Calculated properties

1. orthorhombic Ga5PAs3Sb (Imm2): r2SCAN electron effective mass 0.06 m_0
2. Nb11Cu (Immm): HSE06 density of electronic states g(E) within roughly 0.4 eV on either side of the Fermi level 0.855 states/eV per atom
3. Hf2ZrS2Se4 (C2/m): PET-OMat-S+D3(BJ) (machine-learned potential) mean atomic volume 23.5 A^3/atom
4. Al3PAs2 (I-4m2), -2% biaxial strain in the (001) plane: SG4 mean atomic volume 21.5 A^3/atom
5. rhombohedral NaAlPb2O6 (R3): MACE-MPA-0 (machine-learned potential) second-order elastic constant C44 54.84 GPa, Hill-averaged Poisson ratio 0.263, polycrystalline longitudinal sound velocity 4.917 km/s, polycrystalline transverse sound velocity 2.787 km/s, Debye characteristic temperature from elastic data 394.3 K
6. orthorhombic Mg2Al2O5 (Ima2): PBEsol lowest optical-branch frequency at the BZ center (negative for an imaginary mode) -197.5 1/cm, ⟨ε∞⟩ 3.248, mean long-wavelength refractive index 1.802
7. monoclinic HgTlBiSnBr4 (Cm): PBEsol (remark: doubtful: it relaxed to a cell whose proportions differ from the given one's by over 8%) enthalpy of formation -0.61 eV/atom
8. BaMgGaSn2 (I-4m2): HSE06 (remark: without LO-TO splitting) highest optical phonon frequency at Γ 221 1/cm
9. cubic Rb2MgCdF6 (Fm-3m), +2.25% biaxial strain in the (001) plane: HSE06 calculated Eg (direct) 7.198 eV
10. monoclinic Ag2Sc2S3Se (C2): r2SCAN calculated Eg (direct) 2.320 eV
11. monoclinic GdSiO (C2/m), +2% uniaxial strain along [11-20]: MACE-MPA-0 (machine-learned potential) largest normal-mode wavenumber at the simulation cell's Brillouin-zone center 465.9 1/cm, elastic strain energy 3.358 meV per atom, uniaxial stress (tension positive) 3.002 GPa
12. Zn6S5O (Pm): PBEsol mean atomic volume 17.8 A^3/atom
13. monoclinic Ca2N2S (C2/c): PBEsol mean atomic volume 16.8 A^3/atom
14. tetragonal AlGa3P2N2 (I4/mmm): PBEsol (remark: doubtful: the cell and its end members may not have kept one structure) mixing enthalpy with respect to P4/mmm Ga2PN and P4/mmm Al2PN -5.044 meV per atom
15. cubic ScRuNiGa (F-43m): GAM lowest optical-branch frequency at the BZ center (negative for an imaginary mode) 198.5 1/cm
16. In2GaAlP4 (P-4m2): r2SCAN bulk elastic modulus 78 GPa